Simulation summary

Task: estimate the r2SCAN ΔSCF on r2SCAN+rVV10 geometries result for a surface Hf atom (bonded to 6 O, and to F of the adsorbate; 3.7 Å below the adsorbate-free surface's top heavy atom) beside intact adsorbed WF6 on amorphous HfO2 with 6.7 F atoms/nm² (surface coverage 0.84 nm⁻²) (remark: its lab check passed, but had no case like this; one small patch, and a learned potential made the glass; the surface is metastable, as it has a lower form; a bond of the surface opens; less sure for a transition metal in a compound).
Answer: core-level Hf 4f7/2 binding-energy shift (relative to the substrate's own line) 0.36 eV, initial-state part of the Hf 4f7/2 shift (relative to the substrate's own line) 0.30 eV and final-state (screening) part of the Hf 4f7/2 shift (relative to the substrate's own line) 0.06 eV